HSEsol gives CuSr₂LiO₄ in P4/mmm, #123 a mean atomic volume of 12.7 Å³ per atom.
revTPSS predicts that InP (indium phosphide) in P6̄m2, #187 has a DOS near E_F (about ±0.2 eV) of 0.470 states/eV per atom and an average Fermi velocity of 8.571 10⁵ m/s.